## Cs3SeO4F (I4/mcm)
MVS results
computed minimum direct band gap: 5.483 eV

## gadolinium tantalate (P2/c)
PBEsol results
ΔEf: -3.31 eV/atom

## SiBi4Se7 (P-3m1), (0001) biaxial strain, ε = -4.5%
TASK results
computed minimum direct band gap: 1.075 eV

## Au5NiSb (P4/mmm), same cell size and shape as Au5NiAs
LDA (VWN) results
mean density of states in a window of roughly ±0.2 eV centred on EF: 0.475 states/eV per atom

## ordered Sr2InZn3Sn1.5Ge2.5 (Fmm2), (001) biaxial strain, ε = -1.5%
PET-OMat-S (machine-learned potential) results
E(ε) − E(0): 2.207 meV/atom
mean biaxial stress (tension positive): -0.976 GPa

## TaNb3P4 (P21/m), at 3 GPa
PBEsol results
mean density of states in a window of roughly ±0.4 eV centred on EF: 0.573 states/eV per atom

## PdCoNi4 (Pmmm)
SCAN+rVV10 results
mean density of states in a window of roughly ±0.2 eV centred on EF: 0.979 states/eV per atom
spin polarization around the Fermi energy: -71.31 %
highest spin magnetic moment among all atomic sites: 2.009 μ_B

## Ta2TiSiC4 (P3m1), (10-10) biaxial strain, ε = +1%
vdW-DF-C09 results
mean density of states in a window of roughly ±0.2 eV centred on EF: 0.488 states/eV per atom